At the r2SCAN+rVV10 level, C₂H₄N₆O₂ in C2/c shows an avg. Bader charge (C) of 1.01 e, an avg. Bader charge (H) of 0.48 e, an avg. Bader charge (O) of -0.52 e and an avg. Bader charge (N) of -0.49 e.